Q: What does HSE06 give for CuMnF6 (space group R-3)?
A: The calculated smallest direct band-gap energy E_g,dir is 3.30 eV.

Q: What does r²SCAN give for Ta3NbGa2B2 (space group P3m1)?
A: The Re(ε) at 633 nm is 6.0 and the imaginary part of the relative permittivity at 633 nm is 18.

Q: What does r2SCAN+rVV10 shifted to the HSE06 gap give for Rb2Ce2PaSe6 (space group C2/m)?
A: The refractive index at 589 nm normal to the ab plane is 2.11, the refractive index n along [100] at λ = 589 nm is 2.37 and the index of refraction for b-polarized light (589 nm) is 2.37.

Task: estimate the r2SCAN+U result for NaCrAs2O7 (space group C2).
Answer: DOS effective mass m_d* of the conduction band 3.6 m_0, 300 K effective density of conduction-band states N_C 1.7e+20 cm⁻³, energy offset of the next same-spin conduction band 0.22 eV, hole effective mass m_h* 11 m_0, DOS effective mass m*_DOS (holes) 15 m_0 and N_V (300 K) 1.5e+21 cm⁻³

Task: estimate the r²SCAN result for Sr3TeO6 (space group R-3).
Answer: 15 component of the elastic stiffness tensor in Voigt notation -7.8 GPa

Task: estimate the r²SCAN result for Ba2BiMgO6 (space group Fm-3m).
Answer: magnitude of the O spin magnetic moment with spin-orbit coupling 0.17 Bohr magnetons and net spin magnetic moment including spin–orbit interaction 1.00 μB per formula unit

Q: What does r²SCAN give for K2IrS2 (space group Immm)?
A: The magnitude of the Ir spin magnetic moment with spin-orbit coupling is 0.15 Bohr magnetons.

Q: What does r2SCAN+U give for MnAlGeO5 (space group Pnnm)?
A: The a-axis hole mass m_h,a is 2.1 m_0, the m*_h,b is 2.3 m_0 and the m_h* (∥ c) is 7.6 m_0.

Task: estimate the r²SCAN result for Na2BaSi2O6 (space group P2_1).
Answer: B/G 2.05, longitudinal wave velocity 5.35 km s⁻¹, speed of sound (transverse waves) 2.91 km s⁻¹, average elastic wave velocity v_m 3.25 km s⁻¹, Θ_D 400 K and minimum lattice thermal conductivity 1.1 W/mK

Q: What does r²SCAN give for CdZnS2 (space group Pna2_1)?
A: The energy spacing of the two uppermost valence bands is 0.00 eV.

Task: estimate the r²SCAN result for Ba2SnGe (space group P2_1/m).
Answer: average Bader charge of Ba 1.16 e, average Bader charge of Sn -1.05 e and average Bader charge of Ge -1.28 e

Task: estimate the HSE06 result for RaCrS3 (space group P6_3/mmc).
Answer: calculated band gap 0.00 eV

Q: What does r²SCAN give for LiEu2Fe2N3 (space group C2/c)?
A: The Eu magnetic moment is 6.56 Bohr magnetons.

Task: estimate the r²SCAN result for Sr2PtTiO6 (space group P21/c).
Answer: average Bader volume of Sr 15.4 Å³, average Bader volume of Pt 11.8 Å³, average Bader volume of Ti 6.8 Å³ and average Bader volume of O 11.9 Å³

Q: What does r2SCAN+rVV10 give for C10H3Cl6NO (space group P2_1)?
A: The m*_h,b is 3.2 m_0 and the a-axis hole mass m_h,a is 3.6 m_0.

Q: What does r²SCAN give for Ti2VAl (space group P4/mmm)?
A: The E_form is -0.26 eV atom⁻¹.